Calculations on the (10-10) face of CsVS2O8 (P-3) (terminated by O over SO, from the bulk band edges) with r²SCAN+U yield an electron affinity (EA) of 5.18 eV. With HSE06, we obtain for the (11-1) face of MgCu2SiTeSe3 (Cm) (terminated by a half-occupied layer of Mg over Se, from the bulk band edges) an electron affinity (EA) of 3.74 eV. Calculations on the (20-1) surface of Sb2S3 (C2/m) (ending in Sb over Sb and S, from the bulk band edges) with r²SCAN+rVV10 yield an electron affinity (EA) of 3.98 eV. With HSE06, we obtain for the (11-1) face of Cd2Ge2As3P (C2) (terminated by As over Ge, from the bulk band edges) an electron affinity (EA) of 4.42 eV. Calculations on the (001) face of lanarkite (Pb2O5S) (terminated by O over S, from the bulk band edges) with HSE06 yield an electron affinity (EA) of 3.62 eV. Calculations on the (10-10) surface of ZnTe (P6422) (ending in half a plane of Zn2Te2 over ZnTe, from the bulk band edges) with r²SCAN+rVV10 yield an electron affinity (EA) of 4.09 eV. In the lab, ZnTe (cubic, F-43m) shows an electron affinity of 3.5 eV. Calculations on the (131) face of Sr6Te3SeS2 (C2/m) (terminated by Sr6Te3SeS2 over Sr6Te3SeS2, from the bulk band edges) with r²SCAN+rVV10 yield an electron affinity (EA) of 2.42 eV. With r2SCAN, we obtain for the (10-1) surface of Zn2(BO3)(OH) (P21) (ending in OH over Zn, from the bulk band edges) an electron affinity (EA) of 2.07 eV.